DFT results

Bi4Ge3O12 (I-43d), on the r2SCAN structure by G0W0 from HSE06 -> calculated smallest direct gap 6.04 eV [expt.: band gap = 4.1 eV (eulytite, 298 K, approximate)]